formula & symmetry & system & method & remark & result \\
\hline
monoclinic Pd$_2$Cu$_2$Sn (110) & C2/m & 10.1 Å film & r²SCAN+SOC & doubtful & density of states N(E) averaged over approximately E$_F$ ± 0.2 eV 0.405 states/eV per atom \\
tetragonal TaRh$_2$Al (110) & P4/mmm & 8.1 Å film & r²SCAN & - & density of states N(E) averaged over approximately E$_F$ ± 0.2 eV 0.725 states/eV per atom \\
hexagonal close-packed Ba (0001) & - & 14.2 Å film & WC & - & density of states N(E) averaged over approximately E$_F$ ± 0.2 eV 1.873 states/eV per atom \\
tetragonal BaZn$_2$InSn (100) & P4/nmm & 4.6 Å film & r²SCAN+SOC & - & density of states N(E) averaged over approximately E$_F$ ± 0.2 eV 0.562 states/eV per atom \\
monoclinic Pd$_8$ZnIn$_2$ (110) & C2/m & 11.7 Å film & PBEsol & - & density of states N(E) averaged over approximately E$_F$ ± 0.2 eV 0.460 states/eV per atom \\
tetragonal Sc$_3$Ru$_2$Ni & P4/mmm & - & HSE06 & doubtful & density of states N(E) averaged over approximately E$_F$ ± 0.2 eV 0.341 states/eV per atom \\
Ta2AuAl & P4mm & - & TASK & - & density of states N(E) averaged over approximately E$_F$ ± 0.2 eV 0.448 states/eV per atom; average electron speed at the Fermi level 4.412 10⁵ m/s \\
tetragonal Hf$_2$Ru (110) & P4/mmm & 9.1 Å film & vdW-DF3-opt1 & - & density of states N(E) averaged over approximately E$_F$ ± 0.2 eV 0.746 states/eV per atom \\
tetragonal ZrNbO$_4$ (110) & I4$_1$md & 4.8 Å film & LDA & - & density of states N(E) averaged over approximately E$_F$ ± 0.2 eV 0.347 states/eV per atom \\
orthorhombic Rh$_3$In (100) & Pmmn & 6.8 Å film & HSE12 & - & density of states N(E) averaged over approximately E$_F$ ± 0.2 eV 0.523 states/eV per atom \\
SrMgZn2Ge2 & P-3m1 & (11-20) surface, 10.7 Å film & r²SCAN & - & density of states N(E) averaged over approximately E$_F$ ± 0.2 eV 0.103 states/eV per atom \\
monoclinic Ca$_2$AgCu$_2$ & C2/c & - & LDA & - & density of states N(E) averaged over approximately E$_F$ ± 0.2 eV 0.431 states/eV per atom \\
AuAg$_4$ & - & (001) film, about 10 Å thick ({100} on the underlying cubic axes), with Pd for the outermost Ag & LDA (VWN) & - & density of states N(E) averaged over approximately E$_F$ ± 0.2 eV 0.577 states/eV per atom \\
monoclinic TaWO$_4$ & Cm & sheet, 1 layer & HSE06+D3(BJ) & - & density of states N(E) averaged over approximately E$_F$ ± 0.2 eV 0.136 states/eV per atom \\
hexagonal NbNi$_2$ (10$\bar{1}$0) & P6$_3$/mmc & 8.2 Å film & PBEsol & - & density of states N(E) averaged over approximately E$_F$ ± 0.2 eV 1.353 states/eV per atom \\
Zr4CuC2N & R-3m & (11-20) surface, 4.9 Å film & HSE06 & - & density of states N(E) averaged over approximately E$_F$ ± 0.2 eV 0.344 states/eV per atom \\
tetragonal La$_2$Pd$_4$P$_3$ (100) & I$\bar{4}$m2 & 8.3 Å film & r²SCAN & - & density of states N(E) averaged over approximately E$_F$ ± 0.2 eV 0.503 states/eV per atom \\
cubic NiAl$_{12}$ (001) & Im$\bar{3}$ & 7.5 Å film & PBEsol & doubtful & density of states N(E) averaged over approximately E$_F$ ± 0.2 eV 0.409 states/eV per atom \\
hexagonal RhB (10$\bar{1}$0) & - & 11.6 Å film & r²SCAN+rVV10 & - & density of states N(E) averaged over approximately E$_F$ ± 0.2 eV 0.186 states/eV per atom \\
trigonal MgGeSb$_2$ (11$\bar{2}$0) & P3m1 & 6.6 Å film & WC & - & density of states N(E) averaged over approximately E$_F$ ± 0.2 eV 0.790 states/eV per atom \\
tetragonal Y$_2$HfP$_3$ (110) & I4/mmm & 13.6 Å film & r²SCAN+SOC & - & density of states N(E) averaged over approximately E$_F$ ± 0.2 eV 0.259 states/eV per atom \\
trigonal Ni$_6$Cu$_3$Sn$_2$Sb (10$\bar{1}$0) & P$\bar{3}$m1 & 10.8 Å film & r²SCAN & - & density of states N(E) averaged over approximately E$_F$ ± 0.2 eV 0.621 states/eV per atom \\
tetragonal Ti$_5$WMn$_4$ & P4/mmm & - & HSE06 & - & density of states N(E) averaged over approximately E$_F$ ± 0.2 eV 0.865 states/eV per atom \\
ScNiSn & - & (100) film, about 10 Å thick, with In for the outermost Sn & PBEsol & - & density of states N(E) averaged over approximately E$_F$ ± 0.2 eV 0.688 states/eV per atom \\